When the reaction Si-O + HBr → Si-Br + H-O of one molecule with one Si-O bond in amorphous SiO2 (lowest found in a search over such bonds) is calculated with PBE0-D3(BJ) on r2SCAN+rVV10 geometries (remark: barely checked against measurements; a learned potential made the glass; probably about 0.2 eV too low, to judge by coupled cluster on molecules), the saddle-point energy (isolated molecule + pristine glass taken as zero) is 0.54 eV.
When the reaction [C2H5O]* + MoO2Cl2 → Cl* + [C2H5O]MoO2Cl at a full inhibitor layer of ethanol (bound by EtOH → C2H5O* + ½ H2; 5.7 per nm²) on bare Ru(0001) surface (1.57 nm² supercell) is calculated with r2SCAN+rVV10 (remark: not checked against measurements; a higher saddle may lie on the way; a lower path may exist; the top may be a constrained point on the way into the layer), the transition-state energy relative to the separated reactants is -0.32 eV.
We ran optB88-vdW//r2SCAN+rVV10 on the reaction O-H* + Hf(NMe2)4 → O-Hf(NMe2)3* + HNMe2 (Hf(NMe2)4 = tetrakis(dimethylamido)hafnium) at a full inhibitor layer of iodoethane (bound by EtI → C2H5* + I*; 1.7 per nm²) on amorphous HfO2 with 6.7 OH per nm² (1.19 nm² cell) (remark: not checked against measurements; one patch of a glass that a learned potential made; other bonds change too) and found that its transition-state energy relative to the separated reactants is -1.78 eV, its ΔETS = ETS(with inhibitor) − ETS(without inhibitor), best site on each surface is 0.23 eV, its ΔE_rxn (separated reactants → adsorbed products) is -2.48 eV and its reaction energy between isolated reactants and isolated products is -1.38 eV.
We ran rev-vdW-DF2//r2SCAN+rVV10 on the reaction Ru(chd)(CO)3 → RuC8H7O2* + H* + CO* (in which further bonds part too; Ru(chd)(CO)3 = tricarbonyl(1,3-cyclohexadiene)ruthenium) on bare Cu(111) surface (0.88 nm² supercell) (remark: r2SCAN+rVV10 missed its lab check on barriers) and found that its transition-state energy relative to the separated reactants is 0.62 eV.